First-principles data

[PBEsol] Sc-Rh-Ga compound ScRhGa [Pnma]: compression modulus = 132 GPa
[RPA@r2SCAN] Hf2TiSiC4 [P3m1], P3m1 order with 40% unlike pairs: energy relative to the P3m1 ordering with 20% unlike pairs = -38.52 meV per atom
[r2SCAN] barium bismuth iodide (Ba4BiI5) [Immm] (remark: doubtful: the differences between the cells may be largely numerical noise or rounding): electron effective mass m* = 0.44 m0
[HSE06] Zr-Ru-Os-Al compound ZrRuOsAl [F-43m]: computed energy band gap = 0.00 eV
[r2SCAN] Ta5Mn4Ir [P4/mmm], +1.2% uniaxial strain along [110] (remark: doubtful: the average over energy may be far from the value at the Fermi level itself, and can even change the other way): near-Fermi-level density of states (DOS, window half-width ≈ 0.2 eV) = 0.579 states/eV per atom
[HSE06] Ni-Cu-Al compound Ni3CuAl2 [P3m1]: volume per atom = 12.0 Å³ per atom
[LDA] 3R-NbS2 [R3m], +2% uniaxial strain along [11-20] (remark: doubtful: the average over energy may be far from the value at the Fermi level itself, and can even change the other way): near-Fermi-level density of states (DOS, window half-width ≈ 0.2 eV) = 0.896 states/eV per atom
[optB88-vdW] Cd4MgHgSe4Te2 [Pmm2], at 6 GPa: computed smallest valence-to-conduction band gap at the same k-point = 0.500 eV
[PBEsol] Os-Sn compound OsSn2 [I4/mcm], -1.5% uniaxial strain along [100]: near-Fermi-level density of states (DOS, window half-width ≈ 0.2 eV) = 0.738 states/eV per atom, strain energy per atom = 2.472 meV per atom, σ (uniaxial, tension positive) = -3.057 GPa
[TPSS] CsCl-type SrTe: volume per atom = 34.1 Å³ per atom
[PBEsol] strontium lead tin oxide (SrPbSn2O6) [I-42m], -1.5% biaxial strain in the (100) plane: harmonic average of the effective mass of holes over crystal directions = 1.427 m0, optical transition energy (median) = 6.871 eV, strain energy per atom = 5.786 meV per atom, mean biaxial stress (tension positive) = -4.486 GPa
[WC] zirconium oxide (Zr3O) [P6_322], +1% biaxial strain in the (0001) plane: near-Fermi-level density of states (DOS, window half-width ≈ 0.2 eV) = 0.722 states/eV per atom
[SevenNet-0 (machine-learned potential)] manganese germanide (MnGe) [P2_13], +1% biaxial strain in the (111) plane: volume per atom = 13.7 Å³ per atom
[r2SCAN] Cu2InBSe4 [Aem2]: volume per atom = 20.7 Å³ per atom
[r2SCAN+SOC] ordered In0.8Al0.2P0.2Sb0.8 [R3m] (remark: doubtful: it includes the strain energy of another functional's geometry): enthalpy of formation = -0.22 eV atom⁻¹
[r2SCAN] ordered CaTe0.8Se0.2 [C2/m]: crystal density = 4.191 g cm⁻³, mean nearest-neighbour distance = 3.105 Å, unit-cell parameter a = 14.79 Å, lattice parameter b = 4.452 Å, unit-cell edge length c = 10.93 Å, β angle of the conventional unit cell = 119.5 degrees